Simulation summary

Na$_2$PtSe$_2$ (space group Cmc2$_1$, #36) was studied in DFT (r2SCAN), where its Na root mean square displacement (1D RMSD) at 0 K equals 0.077 Å, its Pt root mean square displacement (1D RMSD) at 0 K equals 0.033 Å and its Se root mean square displacement (1D RMSD) at 0 K equals 0.044 Å.

10H-SiC (space group P3m1, #156) was studied in DFT (r2SCAN), where its electronic contribution to the dielectric constant equals 6.61, its ionic dielectric constant equals 3.33, its refractive index equals 2.57, its n$_{max}$ − n$_{min}$ equals 0.043, its below-gap reflectance equals 0.194 and its electronic dipole polarizability equals 3.21 Å³ per formula unit. Experimentally, SiC (hexagonal (moissanite), P63mc) has a refractive index of 2.65 (single crystal). Experimentally, SiC (phase not stated) has an electronic permittivity of 6.7 (table mostly at 300 K). Experimentally, SiC (α (4H or 6H)) has a size of the birefringence of 0.043 (single crystal, at 589 nm).

Within DFT (r2SCAN), KLi$_6$TaO$_6$ (space group R$\bar{3}$m, #166) (at 300 K) is found to have a median MFP of heat-carrying phonons of 39 nm, a median group velocity of heat-carrying phonons of 3.2 km/s and a median τ of heat-carrying phonons of 13 ps.

Within DFT (r2SCAN), ZnScRhO4 (space group Imma) is found to have a one-dimensional root-mean-square displacement of oxygen at 0 K of 5.1 pm, a one-dimensional root-mean-square displacement of oxygen at 300 K of 7.1 pm, a one-dimensional root-mean-square displacement of scandium at 0 K of 4.2 pm, a one-dimensional root-mean-square displacement of scandium at 300 K of 7.0 pm, a one-dimensional root-mean-square displacement of zinc at 0 K of 4.0 pm and a one-dimensional root-mean-square displacement of zinc at 300 K of 7.4 pm.

Ca$_3$ZnON$_2$ (space group P4/mmm, #123) was studied in DFT (r2SCAN), where its specific heat at constant volume at 298 K equals 0.633 J/g·K.

Bi4O7 (space group P-1) was studied in DFT (r2SCAN), where its phonon cutoff frequency equals 651 cm-1, its phonon band centre equals 264 cm-1, its Debye temperature from the first moment of the phonon density of states equals 506 K, its largest gap in the phonon spectrum equals 0 cm-1, its E$_{ZPE}$ equals 49.1 meV per atom and its specific heat at constant volume at 298 K equals 0.245 J/g·K.

La$_3$YV$_4$O$_{16}$ (space group C222, #21) was studied in DFT (r2SCAN), where its V a-axis RMS displacement at 298 K equals 0.062 Å, its rms vibrational amplitude of V in the b direction at 298 K equals 0.078 Å, its square root of the c-axis mean-square displacement (MSD) of V at 298 K equals 0.078 Å, its O a-axis RMS displacement at 298 K equals 0.091 Å, its rms vibrational amplitude of O in the b direction at 298 K equals 0.109 Å and its square root of the c-axis mean-square displacement (MSD) of O at 298 K equals 0.109 Å.

Within DFT (r2SCAN), Sr$_6$CaZr(BO$_3$)$_6$ (space group R$\bar{3}$, #148) is found to have a vibrational frequency with the highest IR intensity of 1158 cm-1, an integrated IR intensity (strongest peak) of 7068 km/mol, a total IR intensity of 25673 km/mol and an ω$_{LO}$,max of 1380 cm-1.

Cs$_2$CoCl$_4$ (space group Pnma, #62) was studied in r²SCAN+U+rVV10, where its specific heat at constant volume at 298 K equals 0.358 J/g·K.

Within DFT (r2SCAN), Bi$_2$O(PO$_4$) (space group C2/c, #15) is found to have a phonon contribution to the Helmholtz free energy (T = 50 K) of 70 meV per atom, a phonon contribution to the Helmholtz free energy (T = 100 K) of 66 meV per atom, a phonon contribution to the Helmholtz free energy (T = 200 K) of 52 meV per atom, a phonon contribution to the Helmholtz free energy (T = 298 K) of 30 meV per atom, a phonon contribution to the Helmholtz free energy (T = 600 K) of -73 meV per atom and a phonon contribution to the Helmholtz free energy (T = 1000 K) of -263 meV per atom.

Positive charge carriers (holes) in Ag$_3$Sc(PO$_4$)$_2$ (space group C2/m, #12) was studied in HSE06 with spin–orbit coupling (remark: The holes are so heavy that they may hop rather than move in bands, which the calculation assumes), where its peak relaxation-time-normalized power factor at 300 K equals 14 ×10¹⁰ W/(m K² s), its peak relaxation-time-normalized power factor at 600 K equals 13 ×10¹⁰ W/(m K² s) and its peak relaxation-time-normalized power factor at 900 K equals 10 ×10¹⁰ W/(m K² s).

InSb$_2$S$_4$Cl (space group C2/m, #12) (at 300 K) was studied in r²SCAN+rVV10, where its lattice thermal conductivity κ$_L$ of an individual 100 nm crystallite along the a axis equals 0.84 W m⁻¹ K⁻¹, its grain-interior phonon thermal conductivity parallel to b at 100 nm grain size equals 2.1 W m⁻¹ K⁻¹ and its single-grain lattice thermal conductivity κ$_l$ (c axis, 100 nm grain) equals 0.48 W m⁻¹ K⁻¹.